DFT results

formula  space group  case  theory  result  measured
calcium nickel cobalt carbide CaNiCoC2  #119  -  PET-OMat-S (machine-learned potential)  wavenumber of the lowest-lying optical phonon at the Brillouin zone centre (negative if imaginary) 119.7 1/cm  -
ordered Mg0.75Hg0.25S0.75Se0.25  #38  -  PET-OMat-S (machine-learned potential)  wavenumber of the lowest-lying optical phonon at the Brillouin zone centre (negative if imaginary) 34.32 1/cm  -
InGaB2N4  P3m1  -  MACE-MPA-0 (machine-learned potential)  wavenumber of the lowest-lying optical phonon at the Brillouin zone centre (negative if imaginary) 64.49 1/cm  -
iridium zinc silicide Ir4Zn3Si  #139  -  HSE06 hybrid DFT  wavenumber of the lowest-lying optical phonon at the Brillouin zone centre (negative if imaginary) 93.24 1/cm  -
tin silicide SnSi5  #21  -  GFN1-xTB (tight binding)  wavenumber of the lowest-lying optical phonon at the Brillouin zone centre (negative if imaginary) 48.30 1/cm  -
CoPtNi6 intermetallic  #187  -  PET-OMat-S (machine-learned potential)  wavenumber of the lowest-lying optical phonon at the Brillouin zone centre (negative if imaginary) 111.6 1/cm  -
Na2BeGeAs2  #156  -  DFT (PBEsol)  wavenumber of the lowest-lying optical phonon at the Brillouin zone centre (negative if imaginary) 41.41 1/cm; strong optical absorption onset E_onset at 10 μm⁻¹ 1.691 eV; reflectance R at λ = 589 nm 43.50 %; n at 589 nm 4.479; k at 589 nm 1.299; n at 193 nm 1.056  -
4H-ZnS  -  initially P63mc  r2SCAN meta-GGA  wavenumber of the lowest-lying optical phonon at the Brillouin zone centre (negative if imaginary) 57.14 1/cm; mean clamped-ion dielectric constant 5.409; directionally averaged long-wavelength refractive index 2.326; Δn (ne − no) 0.011  ZnS (phase not stated): electronic permittivity = 5.2; ZnS (sphalerite, F-43m): refractive index = 2.35 (at 589 nm); ZnS (wurtzite, P63mc): size of the birefringence = 0.004 (single crystal, at 1400 nm)
PdLi4  Immm  -  PET-OMAD-S (machine-learned potential)  wavenumber of the lowest-lying optical phonon at the Brillouin zone centre (negative if imaginary) 87.08 1/cm  -
rubidium sodium phosphide RbNa2P  #59  -  PET-OMat-S (machine-learned potential)  wavenumber of the lowest-lying optical phonon at the Brillouin zone centre (negative if imaginary) 45.87 1/cm  -
C9H8INO2S  #2  pressure: 3 GPa  rVV10  wavenumber of the lowest-lying optical phonon at the Brillouin zone centre (negative if imaginary) 51.51 1/cm  -
ordered Hg0.75Zn0.25S0.25Te0.75  #160  -  Stillinger-Weber (force field)  wavenumber of the lowest-lying optical phonon at the Brillouin zone centre (negative if imaginary) 52.94 1/cm  -
niobium molybdenum lead germanide Nb3Mo3PbGe  #146  -  DFT (PBEsol)  wavenumber of the lowest-lying optical phonon at the Brillouin zone centre (negative if imaginary) 104.8 1/cm  -
LiLa2AgO2Se2  #115  -  MACE-MPA-0 (machine-learned potential)  wavenumber of the lowest-lying optical phonon at the Brillouin zone centre (negative if imaginary) 52.34 1/cm  -
Ni2IrPtCu2Al2  #115  -  PET-OMat-S (machine-learned potential)  wavenumber of the lowest-lying optical phonon at the Brillouin zone centre (negative if imaginary) -66.05 1/cm  -
CS2  #64  pressure: 4 GPa  rVV10  wavenumber of the lowest-lying optical phonon at the Brillouin zone centre (negative if imaginary) 72.79 1/cm  -
Ni5Ag4  I4/mmm  -  PET-OMat-S (machine-learned potential)  wavenumber of the lowest-lying optical phonon at the Brillouin zone centre (negative if imaginary) 56.62 1/cm  -
V2FeGa intermetallic  #40  -  MACE-MPA-0 (machine-learned potential)  wavenumber of the lowest-lying optical phonon at the Brillouin zone centre (negative if imaginary) 104.3 1/cm  -
ZrFeCoSi  P4222  -  PET-OMat-S (machine-learned potential)  wavenumber of the lowest-lying optical phonon at the Brillouin zone centre (negative if imaginary) 80.70 1/cm  -
WV4C5  P3m1  -  PET-MAD-S 1.6 (machine-learned potential)  wavenumber of the lowest-lying optical phonon at the Brillouin zone centre (negative if imaginary) 90.87 1/cm  -
MgTi3Ir4 intermetallic  #166  -  SevenNet-0 (machine-learned potential)  wavenumber of the lowest-lying optical phonon at the Brillouin zone centre (negative if imaginary) 50.32 1/cm  -
Ba2BiAsO6  #225  -  r2SCAN meta-GGA  wavenumber of the lowest-lying optical phonon at the Brillouin zone centre (negative if imaginary) 60.15 1/cm  -
Zn2SiO4 phase II  -  under uniaxial strain of -1% in the [001] direction  DFT (PBEsol)  wavenumber of the lowest-lying optical phonon at the Brillouin zone centre (negative if imaginary) 102.7 1/cm; mean clamped-ion dielectric constant 3.476; directionally averaged long-wavelength refractive index 1.864; Δn (ne − no) -0.029  unstrained Zn2SiO4 (rhombohedral, R-3): size of the birefringence = 0.02; unstrained Zn2SiO4 (willemite, R-3): refractive index = 1.691 (at 589 nm)
Sc8Ge2N2Se3S  C2/m  -  PET-OMAD-S (machine-learned potential)  wavenumber of the lowest-lying optical phonon at the Brillouin zone centre (negative if imaginary) 75.33 1/cm  -